orthorhombic Sn2CGe in Pmm2 by r2SCAN+rVV10 → DOS within ~0.2 eV of E_F 0.418 states/eV per atom, ⟨v_F⟩ 6.448 10⁵ m/s